{"formula": "c-Si", "case": "S–vacancy pair (S_Si–V_Si), charge +1, spin 1/2, about Cs symmetry, nucleus: Si with 4 Si at 2.35 to 2.36 Å, 5.89 Å from the atom with the most spin", "xc": "PBEsol on HSE06 geometries", "net spin on the atom (in its Voronoi cell) [electrons]": 0.015}